We ran r2SCAN on Sr2CoGe [R3m] (+2% uniaxial strain along [0001]) and found that its mean ε_trans is -0.120 %.

When Ni₂B [I4/mcm, no. 140] (uniaxially strained by +0.5% along [001]) is calculated with r2SCAN, the mean ε_trans is -0.137 %.

We ran r2SCAN on In4NAs3 [P3m1] (+3% uniaxial strain along [0001]) and found that its mean ε_trans is -0.769 %.

When Y₄Rh₂Co₂BC [I4/mmm, no. 139] (uniaxially strained by -0.5% along [001]) is calculated with PBEsol, the mean ε_trans is 0.112 %.

When Ca3YPt4 [I4/mmm] (+0.75% uniaxial strain along [001]) is calculated with r2SCAN, the mean ε_trans is -0.225 %.

When Hf₂ZrNbS₈ [P3m1, no. 156] (uniaxially strained by -0.8% along [11̄00]) is calculated with r2SCAN+D3(BJ), the mean ε_trans is 0.149 %.

When Mo₃Cr₂ [P4/mmm, no. 123] (uniaxially strained by +2.4% along [001]) is calculated with r2SCAN, the mean ε_trans is -0.620 %.

When Hf₂TaS₂Se₄ [P3m1, no. 156] (uniaxially strained by +1.6% along [0001]) is calculated with r2SCAN+rVV10, the mean ε_trans is -0.079 %.

When CaSb2RuO6 [R3] (-1.5% uniaxial strain along [0001]) is calculated with PBEsol, the mean ε_trans is 0.136 %.

We ran r2SCAN on SrTaO3 [I4/mcm] (+1.5% uniaxial strain along [110]) and found that its mean ε_trans is -0.264 %.

We ran PBEsol on wurtzite CdO (uniaxially strained by -1% along [112̄0]) and found that its mean ε_trans is 0.468 %.

We ran HSE06 on CsZnP [P-6m2] (-1.6% uniaxial strain along [1-100]) and found that its mean ε_trans is 0.308 %.